Calculated properties

quartz (SiO2) (space group P3221), Li_i-Ge_Si pair, lowest-energy structure taken separately for each charge by hybrid DFT (HSE06) (remark: not checked against measurements) => relaxation volume (charge +1, Fermi level at the valence band top) 5.5 Å³, relaxation volume (charge +1, Fermi level at the conduction band bottom) 22.3 Å³, slope of the formation energy with tensile biaxial strain in the (001) plane (charge +1, Fermi level at the valence band top) -28 meV/%, slope of the formation energy with tensile strain under uniaxial stress along [100] (charge +1, Fermi level at the valence band top, minimum over orientations) -22 meV/%, slope of the formation energy with tensile strain under uniaxial stress along [100] (charge +1, Fermi level at the valence band top, maximum over orientations) -2 meV/%